{"formula": "Co2FeSi6", "sg": "P-3m1, trigonal", "case": "(10-10) surface plane, 9.8 Å slab", "xc": "PET-OMat-S (machine-learned potential)", "specific surface energy [J/m^2]": 1.70}